DFT results

We ran r2SCAN meta-GGA on KLuTi2O6 (No. 38) and found that its ΔE_f is -3.2 eV atom⁻¹.
We ran PET-OMAD-S (machine-learned potential) on ZnGeN2 (No. 187) (remark: doubtful: it includes the strain energy of another functional's geometry) and found that its ΔE_f is 0.6 eV atom⁻¹.
We ran PET-OMat-S (machine-learned potential) on ordered ZrGe0.5Si1.5 (No. 5) and found that its ΔE_f is -0.5 eV atom⁻¹.
When MnCoSi (Pnma) is calculated with MACE-MPA-0 (machine-learned potential), the ΔE_f is -0.5 eV atom⁻¹.
When IrPdGe (No. 129) is calculated with DFT (PBE), the ΔE_f is -0.2 eV atom⁻¹.
We ran PET-OMat-S (machine-learned potential) on HfMoCN (No. 160) and found that its ΔE_f is -0.8 eV atom⁻¹.
We ran r2SCAN meta-GGA on Ta6AlSiC4 (No. 187) and found that its ΔE_f is -0.6 eV atom⁻¹.
We ran DFT-LDA on Zr3MoN4 (No. 65) (remark: doubtful: it includes the strain energy of another functional's geometry) and found that its ΔE_f is -1.8 eV atom⁻¹.
We ran PBE+U on La2CoRuO6 (P21/c) and found that its ΔE_f is -2.7 eV atom⁻¹.
We ran PBEsol+D3(BJ) on HgAsSe2 (No. 166) and found that its ΔE_f is -0.1 eV atom⁻¹.
We ran DFT (PBEsol) on InGaAlAs3 (No. 156) and found that its ΔE_f is -0.3 eV atom⁻¹.
When ordered Ge0.75Si0.25 (No. 8) is calculated with DFT (PBEsol), the ΔE_f is 0.0 eV atom⁻¹.
When BaSrSn6 (Fm-3m) is calculated with r2SCAN meta-GGA, the ΔE_f is -0.4 eV atom⁻¹.
When NbN (Fm-3m) is calculated with PW91, the ΔE_f is -1.0 eV atom⁻¹. When NbN (phase not stated) is measured, the formation enthalpy is -56.2 kcal/mol (298 K).
When Ti3NbB4 (Pm) is calculated with MACE-MPA-0 (machine-learned potential), the ΔE_f is -0.8 eV atom⁻¹.
When InGaAl2O6 (No. 8) is calculated with PBE+D3(BJ) (remark: doubtful: it includes the strain energy of another functional's geometry), the ΔE_f is -2.3 eV atom⁻¹.